Formula; Symmetry; System; Method; Average DOS within approximately ±0.4 eV of the Fermi level [states/eV per atom]
Ti3Co; #63; neutral O interstitial, supercell size: 24 atoms; GAM; 1.262